Calculated properties

formula & space group & method & states at the Fermi level [per eV per atom] \\
\hline
NbNiB2 & Pnma & r²SCAN & 0.43 \\
Ca3PtIn5 & P-62m & r²SCAN & 0.37 \\
SrMgPdSn2 & P4/nmm & r²SCAN & 0.39 \\
Y3MgAu3In2 & Amm2 & r²SCAN & 0.50 \\
NiSnBi & R-3m & r²SCAN+rVV10 & 0.32 \\
Ba2YGeTe5 & Cmc21 & r²SCAN+rVV10 & 0.065 \\
Pd6Pt2Cu & C2/m & r²SCAN & 1.23 \\
Ca3Pd3Sn & Cmcm & r²SCAN & 0.51 \\
Cu3Al & Pmmn & r²SCAN & 0.32 \\
La2C & Cmce & r²SCAN+rVV10 & 0.60 \\
Ca4IrZn & C2/c & r²SCAN & 0.55 \\
Nb4MoMn5 & P4/mmm & r²SCAN & 0.55 \\